Computed values

r2SCAN+rVV10 gives the reaction O-H* + Ru(EtCp)(dmpd) → O-Ru(dmpd)* + EtCpH (Ru(EtCp)(dmpd) = (2,4-dimethylpentadienyl)(ethylcyclopentadienyl)ruthenium) on hydroxylated monoclinic ZrO2(-111), with 4.5 bridging OH per nm² (1.33 nm² cell) a length of the new Ru-O bond in the product of 1.88 Å.

r2SCAN+rVV10 gives the reaction O-H* + RuCp2 → O-Ru(C5H5)* + CpH (RuCp2 = bis(cyclopentadienyl)ruthenium) on SiO2 (amorphous, dried, strained exposed Si, 1.4 free OH/nm²) (supercell area of 1.45 nm²) (remark: one patch of a glass that a learned potential made; the slab has a lower form) a length of the new Ru-O bond in the product of 1.93 Å.